DFT results

Crystal, Space group, Functional, Remark, Result
RbNdS2, R-3m, G0W0 with the Bethe-Salpeter equation (from r2SCAN), "estimated for the indirect exciton, with the direct one at 4.08 eV; 4f levels left out", computed optical bandgap at the G0W0/BSE level 3.57 eV
BiSb3S6, Pmc21, G0W0 with the Wannier-Mott model (from r2SCAN), with the binding by the Wannier-Mott model, computed optical bandgap at the G0W0/BSE level 1.81 eV; lowest direct exciton energy (G0W0+BSE) 1.81 eV
ThTa2O7, Imma, G0W0 with the Bethe-Salpeter equation (from r2SCAN), "estimated for the indirect exciton, with the direct one at 4.78 eV", computed optical bandgap at the G0W0/BSE level 4.41 eV